DFT results

cyclo-BBB adsorbed on Rh(211) | rev-vdW-DF2 | shortest bond from adsorbate B to surface Rh: 2.01 Å | longest B-B bond length within the adsorbate: 1.89 Å
atomic B adsorbed on Al/Rh-terminated RhAl(110) | rev-vdW-DF2 | shortest bond from adsorbate B to surface Rh: 1.93 Å | shortest bond from adsorbate B to surface Al: 2.49 Å